Calculated properties

Sc₈As₃Se₄ (C2/m) by r²SCAN -> bulk modulus 84 GPa
NiPd2Te2 (Ibam) by r²SCAN -> bulk modulus 97 GPa
YMnCoC2 (I-4m2) by r²SCAN -> bulk modulus 163 GPa
Hf2AgZn2 (P4/mbm) by r²SCAN -> bulk modulus 126 GPa
Y₃ScAl₄ (P4/mmm) by r²SCAN -> bulk modulus 69 GPa
BaSr4S5 (Immm) by r2SCAN+rVV10 -> bulk modulus 52 GPa
Sr₂Cu₄GaSi₃ (P4̄m2) by r²SCAN -> bulk modulus 85 GPa
BaAuSi3 (I4mm) by r²SCAN -> bulk modulus 80 GPa
CaY2PdO6 (P21/c) by r²SCAN -> bulk modulus 147 GPa
Y₃TaO₇ (P1̄) by r²SCAN -> bulk modulus 166 GPa
ZrTiSbP (P63mc) by r²SCAN -> bulk modulus 120 GPa
CsCl-type ScPd by r²SCAN -> bulk modulus 122 GPa
Ti₃Ru₂Rh (P4/mmm) by r²SCAN -> bulk modulus 222 GPa
YPt₂ZnAl (I4̄m2) by r²SCAN -> bulk modulus 133 GPa
Tb₃CuGeSe₇ (P6₃) by r²SCAN -> bulk modulus 57 GPa
Ca₃Ag₄Al₂ (C2/m) by r²SCAN -> bulk modulus 52 GPa